First-principles data

Within r2SCAN, L10 MnPd is found to have a net moment of 0.00 μB per atom.
Within r2SCAN, CoPd7Si4 in P-62m (remark: the magnetic order is undecided) is found to have a net moment of 0.04 μB per atom.
F2Ru3Se5 in P2_1/c, monoclinic was studied in r2SCAN+rVV10, where its net moment equals 0.00 μB per atom.
Within r2SCAN, AuMgTi2 in P4_2/mmc, tetragonal (remark: the magnetic order is undecided) is found to have a net moment of 0.00 μB per atom.